First-principles data

Within rVV10, an atomically thin sheet of monoclinic TaMoS3Te in P2/m (3 ML) is found to have a density of states within about 0.2 eV of the Fermi level of 0.558 states/eV per atom.

Within HSE, the (100) facet of monoclinic Sc5CO5 in C2/m (9.4 Å thick) is found to have a work function of 2.07 eV.

The (010) facet of monoclinic RhAsTe in P21/c (6.2 Å thick) was studied in r²SCAN, where its mean distance to the nearest neighbour equals 2.468 Å, its distance between the film's outermost nuclei equals 4.785 Å and its shortest distance between two atoms equals 2.387 Å.

Within r²SCAN, a neutral Mg-site vacancy in tetragonal MgHgS2 in I-42d (40-atom supercell, referenced to the pure elements) is found to have a defect formation energy of 6.16 eV.

Within PBEsol+DMFT, monoclinic Hf2Zr2Ta3NbSn4 in C2 is found to have a largest lasting moment of a d shell in the paramagnet of 0.087 μB, a largest instantaneous moment of a d shell of 1.699 μB and a mass enhancement of the quasiparticles of 1.012.

Within rev-vdW-DF2, an Au-on-Mo substitution in alpha-MoO3 (x_Au = 25%) is found to have a net spin moment of the cell of 1.042 μB and a largest spin moment on one atom of 0.559 μB.

The (010) facet of orthorhombic Ca2ZrO4 in Pbam (14.7 Å thick) was studied in r²SCAN, where its surface energy equals 1.27 J/m².

A Si-on-Sn substitution in cubic AuCu4Sn in F-43m (1-in-4 replacement) was studied in r2SCAN-L, where its density of states within about 0.4 eV of the Fermi level equals 0.341 states/eV per atom.

Within r2SCAN+SOC, a neutral Ti vacancy in Ti2NbAl9 in I4/mmm (48-atom cell, from the pure elements) (remark: doubtful: it includes the strain energy of another functional's geometry) is found to have a defect formation energy of 2.79 eV.

Within GGA-PBEsol, LaCu3Ni2 in P6/mmm is found to have a volume of 14.4 Å³ per atom.

A neutral Ir vacancy in UIrGa5 in P4/mmm (28-atom cell) was studied in TM (remark: doubtful: the cells may be in different spin or electronic states, so their differences needn't come from the stated change), where its density of states within about 0.4 eV of the Fermi level equals 0.793 states/eV per atom and its net spin moment of the cell equals 4.862 μB.

An atomically thin sheet of orthorhombic InCrS3 in Cmc21 (1 layer thick) was studied in rVV10, where its largest spin moment on one atom equals 2.826 μB.

orthorhombic SnSb3 in Pmm2 was studied in r²SCAN, where its lattice constant a equals 4.323 Å, its lattice constant b equals 6.048 Å and its lattice constant c equals 4.701 Å.

Within r²SCAN, the (11-20) facet of hexagonal La2PtSe in P63/mmc (10.3 Å thick) is found to have a mean distance to the nearest neighbour of 2.894 Å, a distance between the film's outermost nuclei of 8.333 Å and a shortest distance between two atoms of 2.822 Å.

Within r²SCAN, a neutral Ta vacancy (site 1 of 2) in Zr2Ta3C5 in I4/mmm (50-atom cell) is found to have a density of states within about 0.4 eV of the Fermi level of 0.227 states/eV per atom.

Within HSE, trigonal Ba2MgH6 in P-3m1 is found to have a volume of 14.0 Å³ per atom.

monoclinic Cu2AlGaSeTe3 in Cm was studied in PBEsol+D3(BJ) (remark: doubtful: it includes the strain energy of another functional's geometry), where its energy of formation equals -0.21 eV per atom.

A neutral Zn-site vacancy (site 1 of 2) in monoclinic CdZn2O3 in P21 (24-atom supercell, referenced to the pure elements) was studied in GGA-PBEsol, where its defect formation energy equals 5.53 eV.

Measurements on TlS (I4/mcm) find a formation enthalpy of -52.72 kJ/mol, or -0.2732 eV/atom (298 K). tetragonal TlS in I4/mcm was studied in SCAN (remark: doubtful: it includes the strain energy of another functional's geometry), where its energy of formation equals -0.28 eV per atom.

orthorhombic Ba2AuSe in Cmcm was studied in HISS, where its calculated band gap equals 0.00 eV.

The (11-20) surface of MgZn2N2 in P-3m1 (8.3 Å film) was studied in DFT-LDA, where its electron affinity equals 4.96 eV.

orthorhombic Fe3PtPd2 in Pmmm was studied in EAM (force field) (remark: without LO-TO splitting), where its top optical phonon equals 244 cm⁻¹.

tetragonal CoPd2CuO in P4/mmm was studied in r²SCAN, where its density of states within about 0.4 eV of the Fermi level equals 0.473 states/eV per atom, its spin polarisation near the Fermi level equals -54.76 % and its largest spin moment on one atom equals 1.819 μB.

Within r²SCAN, the (001) surface of HfPd4Au4 in I4/mmm (5.8 Å film) is found to have a density of states within about 0.2 eV of the Fermi level of 0.555 states/eV per atom.